Relaxed structures from a DFT study of interstitial N at the Σ9 (221)[1-10] symmetric tilt grain boundary in CsCl-type NiAl

They can include metastable forms and reference structures, such as a clean host or a free molecule. Learned potentials proposed many of the starting structures, and made any amorphous part.

A slab (84 Al, 1 N and 84 Ni atoms), relaxed in r2SCAN with the first 21 atoms held:
169
Lattice="6.075 6.075 0 -6.075 6.075 0 0 0 39.63" pbc="T T F"
Ni -2.024 4.349 16.581
Ni 2.026 4.349 16.581
Ni 0.001 10.424 16.581
Ni -4.049 5.957 16.733
Ni 0.001 5.957 16.733
Ni 4.051 5.957 16.733
Al -2.024 2.251 17.849
Al 2.026 2.251 17.849
Al 0.001 8.326 17.849
Al 0.001 0.313 17.891
Al -2.024 6.388 17.891
Al 2.026 6.388 17.891
Al -4.049 4.27 18.435
Al 0.001 4.27 18.435
Al 4.051 4.27 18.435
Ni 0.001 2.087 19.417
Ni -2.024 8.162 19.417
Ni 2.026 8.162 19.417
Ni -4.049 6.499 19.472
Ni 0.001 6.499 19.472
Ni 4.051 6.499 19.472
Al 0.003 0.61 6.496
Al -2.023 6.685 6.496
Al 2.027 6.685 6.497
Ni -4.047 8.02 7.014
Ni 0.003 8.021 7.014
Ni 4.053 8.02 7.014
Al 0.002 3.304 7.236
Al -2.023 9.379 7.236
Al 2.027 9.379 7.236
Ni -2.023 4.577 7.86
Ni 2.027 4.577 7.86
Ni 0.002 10.652 7.86
Al -4.048 5.936 8.209
Al 0.002 5.936 8.209
Al 4.051 5.936 8.209
Ni 0.002 1.225 8.837
Ni -2.023 7.3 8.837
Ni 2.027 7.3 8.837
Al -2.024 2.574 9.283
Al 2.026 2.574 9.283
Al 0.001 8.649 9.284
Ni 0.001 3.94 9.694
Ni -2.024 10.015 9.694
Ni 2.026 10.015 9.694
Al -2.024 5.277 10.211
Al 2.026 5.277 10.211
Al 0.001 11.352 10.21
Ni -4.049 6.618 10.672
Ni 0.001 6.618 10.672
Ni 4.051 6.618 10.672
Al 0.001 1.907 11.177
Al -2.024 7.982 11.177
Al 2.026 7.982 11.177
Ni -2.024 3.257 11.645
Ni 2.026 3.257 11.645
Ni 0.001 9.332 11.645
Al -4.049 4.591 12.102
Al 0.001 4.591 12.102
Al 4.051 4.591 12.102
Ni -2.025 5.954 12.624
Ni 2.025 5.954 12.624
Ni -0.001 12.029 12.624
Al -4.05 7.306 13.047
Al 0 7.306 13.047
Al 4.05 7.306 13.047
Ni 0 2.539 13.568
Ni -2.025 8.614 13.568
Ni 2.025 8.615 13.568
Al -2.025 3.953 14.038
Al 2.025 3.953 14.038
Al 0 10.028 14.038
Ni -4.051 5.316 14.409
Ni -0.001 5.316 14.409
Ni 4.049 5.316 14.409
Al 0 0.491 15.147
Al -2.025 6.566 15.147
Al 2.025 6.566 15.147
Ni -4.051 8.033 15.359
Ni -0.001 8.033 15.359
Ni 4.049 8.033 15.359
Al 0.001 3.279 15.898
Al -2.024 9.354 15.898
Al 2.026 9.354 15.898
Al -2.024 5.571 20.412
Al 2.026 5.57 20.412
Al 0.001 11.649 20.414
Al -2.025 2.721 20.874
Al 2.026 2.721 20.873
Ni -4.052 4.19 20.866
Ni 0 4.187 20.871
Ni 4.051 4.19 20.866
Al 0 8.797 20.873
Ni 0 1.582 21.8
Ni -2.023 7.652 21.795
Ni 2.023 7.651 21.794
Al 0.001 6.248 22.137
Al 4.051 6.25 22.135
Al -4.05 6.25 22.136
Ni -2.025 4.799 22.662
Ni 2.025 4.798 22.662
Ni 0 10.88 22.667
Al 0 3.514 23.178
Al -2.023 9.587 23.166
Al 2.024 9.587 23.166
Ni -2.024 2.155 23.572
Ni 2.024 2.154 23.573
Ni 0 8.229 23.577
Al 0 0.798 24.098
Al -2.028 6.867 24.085
Al 2.028 6.866 24.085
Ni -4.055 5.532 24.536
Ni -0.001 5.54 24.546
Ni 4.055 5.532 24.535
Al -2.023 4.182 25.04
Al 2.022 4.182 25.041
Al -0.001 10.25 25.054
Ni -2.033 8.894 25.519
Ni 2.031 8.894 25.518
Ni -0.001 2.837 25.552
Al -4.059 7.558 25.98
Al -0.001 7.571 25.974
Al 4.056 7.558 25.98
Ni -0.001 0.117 26.516
Ni -2.026 6.214 26.49
Ni 2.024 6.214 26.489
Al -4.049 4.852 26.906
Al -0.001 4.883 26.935
Al 4.046 4.852 26.906
Ni -2.014 3.555 27.417
Ni 2.011 3.555 27.417
Ni -0.002 9.616 27.471
Al -0.002 2.106 27.921
Al -2.037 8.202 27.89
Al 2.033 8.203 27.89
Ni -4.043 6.806 28.309
Ni 4.04 6.807 28.309
Ni -0.001 6.897 28.303
Al -2.018 5.582 29.041
Al 2.014 5.582 29.041
Al -0.002 11.653 29.07
Ni -4.026 4.113 29.2
Ni -0.001 4.117 29.239
Ni 4.024 4.112 29.199
Al -1.998 2.793 29.712
Al 1.994 2.792 29.713
Al -0.002 8.941 29.867
Ni -0.003 1.647 30.449
Ni -2.084 7.779 30.368
Ni 2.079 7.78 30.368
Ni -4.083 6.137 30.637
Ni 4.078 6.136 30.636
Ni -0.002 6.224 30.584
Al -0.002 3.779 31.659
Al -1.988 9.916 31.668
Al 1.983 9.916 31.669
Al -1.988 5.918 31.883
Al 1.983 5.919 31.883
N -0.003 9.694 32.033
Al -0.002 11.746 32.055
Al -3.88 7.906 32.245
Al 3.875 7.906 32.244
Al -0.004 7.834 32.296
Ni -0.004 1.822 33.135
Ni -1.988 3.975 33.134
Ni 1.985 3.977 33.133
Ni -0.002 5.598 33.151
Ni -3.911 5.719 33.176
Ni 3.906 5.72 33.176

A slab (84 Al and 84 Ni atoms), relaxed in r2SCAN with the first 21 atoms held:
168
Lattice="6.075 6.075 0 -6.075 6.075 0 0 0 39.63" pbc="T T F"
Ni -2.024 4.349 16.581
Ni 2.026 4.349 16.581
Ni 0.001 10.424 16.581
Ni -4.049 5.957 16.733
Ni 0.001 5.957 16.733
Ni 4.051 5.957 16.733
Al -2.024 2.251 17.849
Al 2.026 2.251 17.849
Al 0.001 8.326 17.849
Al 0.001 0.313 17.891
Al -2.024 6.388 17.891
Al 2.026 6.388 17.891
Al -4.049 4.27 18.435
Al 0.001 4.27 18.435
Al 4.051 4.27 18.435
Ni 0.001 2.087 19.417
Ni -2.024 8.162 19.417
Ni 2.026 8.162 19.417
Ni -4.049 6.499 19.472
Ni 0.001 6.499 19.472
Ni 4.051 6.499 19.472
Al 0.003 0.61 6.497
Al -2.022 6.685 6.497
Al 2.028 6.685 6.497
Ni -4.047 8.02 7.014
Ni 0.003 8.02 7.014
Ni 4.053 8.02 7.014
Al 0.002 3.304 7.236
Al -2.023 9.379 7.236
Al 2.027 9.379 7.236
Ni -2.023 4.577 7.86
Ni 2.027 4.577 7.86
Ni 0.002 10.652 7.86
Al -4.048 5.936 8.209
Al 0.002 5.936 8.209
Al 4.051 5.936 8.209
Ni 0.002 1.225 8.837
Ni -2.023 7.3 8.837
Ni 2.027 7.3 8.837
Al -2.024 2.574 9.284
Al 2.026 2.574 9.284
Al 0.001 8.649 9.284
Ni 0.001 3.94 9.694
Ni -2.024 10.015 9.694
Ni 2.026 10.015 9.694
Al -2.024 5.277 10.211
Al 2.026 5.277 10.211
Al 0.001 11.352 10.211
Ni -4.049 6.618 10.672
Ni 0.001 6.618 10.672
Ni 4.051 6.618 10.672
Al 0.001 1.907 11.177
Al -2.024 7.982 11.177
Al 2.026 7.982 11.177
Ni -2.025 3.257 11.645
Ni 2.025 3.257 11.645
Ni 0 9.332 11.645
Al -4.049 4.591 12.103
Al 0.001 4.59 12.102
Al 4.051 4.59 12.103
Ni -2.025 5.953 12.623
Ni 2.025 5.954 12.624
Ni 0 12.028 12.624
Al -4.05 7.306 13.047
Al 0 7.306 13.047
Al 4.05 7.306 13.047
Ni 0 2.539 13.568
Ni -2.025 8.614 13.568
Ni 2.025 8.614 13.568
Al -2.025 3.953 14.038
Al 2.025 3.953 14.038
Al 0 10.027 14.038
Ni -4.051 5.316 14.409
Ni -0.001 5.316 14.409
Ni 4.049 5.316 14.409
Al 0 0.491 15.147
Al -2.025 6.566 15.147
Al 2.025 6.566 15.147
Ni -4.051 8.033 15.359
Ni -0.001 8.033 15.359
Ni 4.049 8.033 15.359
Al 0.001 3.279 15.898
Al -2.024 9.354 15.898
Al 2.026 9.354 15.898
Al -2.025 5.569 20.411
Al 2.026 5.569 20.411
Al 0.001 11.644 20.412
Al -2.024 2.72 20.874
Al 2.025 2.72 20.874
Ni -4.05 4.187 20.868
Ni 0 4.188 20.866
Ni 4.049 4.188 20.867
Al 0 8.795 20.872
Ni 0 1.574 21.798
Ni -2.027 7.65 21.795
Ni 2.026 7.651 21.795
Al -4.05 6.247 22.136
Al 0.001 6.249 22.131
Al 4.051 6.247 22.135
Ni -2.024 4.797 22.661
Ni 2.024 4.797 22.661
Ni 0 10.87 22.663
Al 0 3.509 23.169
Al -2.026 9.584 23.169
Al 2.026 9.584 23.17
Ni 2.023 2.15 23.577
Ni -2.024 2.15 23.577
Ni -0.001 8.227 23.57
Al -0.001 0.787 24.093
Al -2.027 6.865 24.089
Al 2.026 6.866 24.089
Ni -4.051 5.532 24.54
Ni -0.001 5.537 24.529
Ni 4.05 5.532 24.538
Al -2.024 4.178 25.04
Al 2.022 4.179 25.04
Al -0.001 10.248 25.042
Ni -0.001 2.819 25.528
Ni -2.032 8.893 25.527
Ni 2.03 8.893 25.528
Al -4.054 7.556 25.982
Al -0.001 7.565 25.973
Al 4.051 7.556 25.983
Ni -0.001 0.116 26.506
Ni -2.028 6.206 26.498
Ni 2.026 6.206 26.499
Al -4.049 4.849 26.91
Al 4.046 4.849 26.91
Al -0.002 4.862 26.9
Ni -2.022 3.547 27.422
Ni 2.019 3.547 27.422
Ni -0.001 9.627 27.429
Al -0.002 2.105 27.908
Al -2.031 8.195 27.91
Al 2.027 8.194 27.911
Ni -4.058 6.801 28.3
Ni -0.003 6.828 28.285
Ni 4.054 6.8 28.3
Al -2.028 5.6 29.089
Al 2.024 5.6 29.09
Al -0.001 11.671 29.145
Ni -4.047 4.139 29.213
Ni -0.001 4.129 29.186
Ni 4.046 4.14 29.213
Al -2.021 2.789 29.719
Al 2.018 2.789 29.719
Al -0.001 8.885 29.731
Ni -0.001 1.741 30.425
Ni -2.025 7.858 30.464
Ni 2.022 7.86 30.468
Ni -4.067 6.2 30.646
Ni 0 6.221 30.592
Ni 4.064 6.2 30.646
Al 0 3.913 31.58
Al -2.11 9.965 31.661
Al 2.108 9.967 31.661
Al -1.994 5.999 31.95
Al 1.992 5.998 31.951
Al -0.001 0.003 32.155
Al -3.961 7.92 32.3
Al -0.003 7.946 32.255
Al 3.958 7.919 32.301
Ni -1.948 4.015 33.148
Ni 1.945 4.015 33.148
Ni -3.948 5.659 33.178
Ni -0.001 5.653 33.157
Ni 3.948 5.658 33.178
Ni -0.002 2.298 33.277
